DFT results

hydroxylated m-HfO2(-111) slab with 2.3 singly coordinated and 2.3 bridge-bonded OH groups per nm² of surface, O atom (in C5O5W; bonded to C; O-C 1.14 Å; one of 2 alike) of the adsorbed product of the step W(CO)6 → W(CO)5* + CO, θ = 0.76 nm⁻²; HSE06 ΔSCF on r2SCAN+rVV10 geometries (remark: its lab check passed, but had no case like this; the product may have lower forms); core-level O 1s binding energy (from the vacuum level of the adsorbate-free surface, calibrated to one measured line): 538.58 eV; core-level O 1s binding-energy shift (relative to the substrate's own line): 3.39 eV